Calculated properties

YAlO3 (yttrium orthoaluminate) (space group #167) / PBEsol / D_calc 5.417 g/cm³ / mean nearest-neighbor separation 1.956 angstrom / cell length a 5.257 angstrom / c 12.60 angstrom / ⟨d⟩ from the Y site to its 3 NNs 2.230 angstrom [observed: YAlO3 (Pnma): density = 5.37 g/cm³ (298 K, Ce-activated)]
TiFe (space group #221) / PBEsol / D_calc 6.969 g/cm³ / mean nearest-neighbor separation 2.523 angstrom / cell length a 2.913 angstrom / ⟨d⟩ from the Fe site to its 8 NNs 2.523 angstrom [observed: density = 6.5 g/cm³ (CsCl type), a = 2.977 Å (CsCl structure, 298 K)]
ScRuCd2 (space group Fm-3m) / r2SCAN / D_calc 8.462 g/cm³ / mean nearest-neighbor separation 2.870 angstrom / cell length a 6.628 angstrom / ⟨d⟩ from the Cd site to its 8 NNs 2.870 angstrom
CsVI3 (space group P63/mmc), spins alternating (0001) planes / r2SCAN / D_calc 4.679 g/cm³ / mean nearest-neighbor separation 3.112 angstrom
TaNbSe5 (space group #38) / PBEsol / D_calc 5.762 g/cm³ / mean nearest-neighbor separation 2.492 angstrom / cell length a 4.966 angstrom / lattice constant b 5.101 angstrom / c 15.21 angstrom / average Se-site bond length (first coordination sphere) 2.516 angstrom
Zr2N2O (space group Pnma) / PBEsol / D_calc 6.794 g/cm³ / mean nearest-neighbor separation 2.211 angstrom / cell length a 8.473 angstrom / lattice constant b 3.108 angstrom / c 8.405 angstrom / shortest Zr nearest-neighbor distance 2.168 angstrom
YAl2N3 (space group #164) / PBE / D_calc 4.859 g/cm³ / mean nearest-neighbor separation 2.155 angstrom / cell length a 3.107 angstrom / c 7.556 angstrom / ⟨d⟩ from the Al site to its 6 NNs 2.127 angstrom
Ba2Zr2V3O12 (space group #148) / PBEsol / D_calc 5.800 g/cm³ / mean nearest-neighbor separation 1.981 angstrom / cell length a 5.327 angstrom / c 28.03 angstrom / average V-site bond length (first coordination sphere) 1.896 angstrom
InSbAl2N4 (space group #6) / PBEsol / D_calc 5.336 g/cm³ / mean nearest-neighbor separation 1.960 angstrom / cell length a 5.554 angstrom / lattice constant b 3.306 angstrom / c 5.912 angstrom / conventional unit cell angle β 96.55 degrees
TaNbTiN3 (space group #38) / r2SCAN / D_calc 9.585 g/cm³ / mean nearest-neighbor separation 2.195 angstrom / cell length a 2.823 angstrom / lattice constant b 2.931 angstrom / c 15.23 angstrom / ⟨d⟩ from the Ti site to its 6 NNs 2.193 angstrom
Nb4NiSi (space group P4/mcc) / PBE / D_calc 7.895 g/cm³ / mean nearest-neighbor separation 2.579 angstrom / cell length a 6.227 angstrom / c 4.972 angstrom / ⟨d⟩ from the Ni site to its 10 NNs 2.598 angstrom
cubic perovskite BZO, ε_biax = -2.25% in the (001) plane / PBE / D_calc 6.240 g/cm³ / mean nearest-neighbor separation 2.257 angstrom / shortest Zr nearest-neighbour distance 2.070 angstrom / longest Zr–neighbour distance in the first coordination sphere 2.146 angstrom / out-of-plane strain normal to (001) 1.323 % [observed: unstrained BaZrO3 (cubic perovskite, Pm-3m): density = 6.23 g/cm³ (theoretical density)]
HCdSCl (space group #186) / PBE / D_calc 3.357 g/cm³ / mean nearest-neighbor separation 2.040 angstrom / cell length a 4.116 angstrom / c 12.20 angstrom / average S-site bond length (first coordination sphere) 1.353 angstrom
LaBiN2Br2 (space group #25) / PBE+D3(BJ) / D_calc 5.780 g/cm³ / mean nearest-neighbor separation 2.513 angstrom / cell length a 3.951 angstrom / lattice constant b 4.308 angstrom / c 9.040 angstrom / ⟨d⟩ from the Bi site to its 4 NNs 2.294 angstrom
InY3Al2N6 (space group Cm) / PBEsol / D_calc 5.040 g/cm³ / mean nearest-neighbor separation 2.059 angstrom / cell length a 11.83 angstrom / lattice constant b 3.565 angstrom / c 8.132 angstrom / conventional unit cell angle β 93.32 degrees
CoCuIn (space group #156) / LDA / D_calc 9.942 g/cm³ / mean nearest-neighbor separation 2.535 angstrom / cell length a 4.194 angstrom / c 5.204 angstrom / ⟨d⟩ from the Co site to its 14 NNs 2.750 angstrom
BaPbLaPO6 (space group #216), ε_biax = +2% in the (001) plane / PBEsol / D_calc 7.333 g/cm³ / mean nearest-neighbor separation 2.030 angstrom / shortest P nearest-neighbour distance 1.711 angstrom / longest P–neighbour distance in the first coordination sphere 1.764 angstrom / out-of-plane strain normal to (001) -1.306 %
AuCu3-type LaPb3, ε_biax = -1% in the (001) plane / r2SCAN / D_calc 10.47 g/cm³ / mean nearest-neighbor separation 3.464 angstrom / shortest La nearest-neighbour distance 3.464 angstrom / longest La–neighbour distance in the first coordination sphere 3.509 angstrom / out-of-plane strain normal to (001) 1.528 %
Pd5RuGe3 (space group Amm2) / r2SCAN / D_calc 10.43 g/cm³ / mean nearest-neighbor separation 2.483 angstrom / cell length a 3.670 angstrom / lattice constant b 11.36 angstrom / c 6.505 angstrom / ⟨d⟩ from the Ru site to its 4 NNs 2.419 angstrom
tetragonal yttrium oxychloride (space group #129) / PBE / D_calc 4.516 g/cm³ / mean nearest-neighbor separation 2.531 angstrom / cell length a 3.909 angstrom / c 6.755 angstrom / ⟨d⟩ from the Y site to its 4 NNs 2.251 angstrom [observed: a = 3.89, c = 6.59 Å (PbFCl type)]
AsAl2BN4 (space group #6) / PBE / D_calc 4.159 g/cm³ / mean nearest-neighbor separation 1.766 angstrom / cell length a 5.188 angstrom / lattice constant b 2.885 angstrom / c 5.222 angstrom / conventional unit cell angle β 90.42 degrees
Tl2Ga2Se3Te (space group #156) / PBE+D3(BJ) / D_calc 6.575 g/cm³ / mean nearest-neighbor separation 2.641 angstrom / cell length a 4.030 angstrom / c 16.39 angstrom / ⟨d⟩ from the Tl site to its 4 NNs 2.703 angstrom
MgSiP2 (space group P3m1) / PBE / D_calc 2.182 g/cm³ / mean nearest-neighbor separation 2.289 angstrom / cell length a 3.889 angstrom / c 6.641 angstrom / average P-site bond length (first coordination sphere) 2.364 angstrom [observed: MgSiP2 (chalcopyrite, I-42d): density = 2.296 g/cm³ (X-ray)]
TaWO4 (space group #109) / PBEsol / D_calc 10.41 g/cm³ / mean nearest-neighbor separation 1.990 angstrom / cell length a 6.936 angstrom / c 5.688 angstrom / ⟨d⟩ from the W site to its 6 NNs 2.012 angstrom
Ga3SbTe6 (space group #160) / r2SCAN+D3(BJ) / D_calc 6.457 g/cm³ / mean nearest-neighbor separation 2.823 angstrom / cell length a 4.065 angstrom / c 59.10 angstrom / ⟨d⟩ from the Ga site to its 6 NNs 2.860 angstrom
VC (space group P-6m2) / LDA / D_calc 5.934 g/cm³ / mean nearest-neighbor separation 2.076 angstrom / cell length a 2.780 angstrom / c 2.631 angstrom / shortest V nearest-neighbor distance 2.076 angstrom [observed: VC (Fm-3m): density = 5.8 g/cm³ (given as specific gravity)]
Ta2NbMoP4 (space group #156) / r2SCAN / D_calc 9.041 g/cm³ / mean nearest-neighbor separation 2.507 angstrom / cell length a 3.303 angstrom / c 13.11 angstrom / ⟨d⟩ from the Nb site to its 6 NNs 2.531 angstrom
Hf2ZrTaSi4 (space group Pmm2) / PBEsol / D_calc 9.126 g/cm³ / mean nearest-neighbor separation 2.654 angstrom / cell length a 3.774 angstrom / lattice constant b 7.478 angstrom / c 4.781 angstrom / ⟨d⟩ from the Ta site to its 12 NNs 2.909 angstrom
SnZn2O3 (space group #71) / PBEsol / D_calc 6.931 g/cm³ / mean nearest-neighbor separation 2.117 angstrom / cell length a 3.102 angstrom / lattice constant b 4.701 angstrom / c 9.776 angstrom / ⟨d⟩ from the Sn site to its 6 NNs 2.439 angstrom
Ba2OCl2 (space group Cmmm) / PBE / D_calc 4.117 g/cm³ / mean nearest-neighbor separation 2.880 angstrom / cell length a 5.259 angstrom / lattice constant b 14.97 angstrom / c 3.705 angstrom / ⟨d⟩ from the Cl site to its 12 NNs 3.515 angstrom
AuAgSb (space group #129) / PBEsol / D_calc 11.42 g/cm³ / mean nearest-neighbor separation 2.790 angstrom / cell length a 4.362 angstrom / c 6.522 angstrom / ⟨d⟩ from the Ag site to its 9 NNs 2.950 angstrom
NiPt7Si8 (space group Pm) / PBE / D_calc 11.42 g/cm³ / mean nearest-neighbor separation 2.408 angstrom / cell length a 5.600 angstrom / lattice constant b 7.173 angstrom / c 5.971 angstrom / conventional unit cell angle β 90.16 degrees